4H-SiC (P63mc), Pt on Si's site, 4H polytype, charge 0, spin 1, on the hexagonal site of Si, about Cs symmetry, nucleus: C with 4 Si at 1.88 to 1.89 Å, 4.75 Å from the atom with the most spin, mean of 2 alike by r²SCAN on HSE06 geometries (remark: the ground state is unsure; in a test radical the isotropic part was over 25% off the all-electron value) => ¹³C isotropic hyperfine parameter a_iso 7.40 MHz, dipolar ¹³C hyperfine coupling constant T (A∥ = a_iso + 2T) 1.13 MHz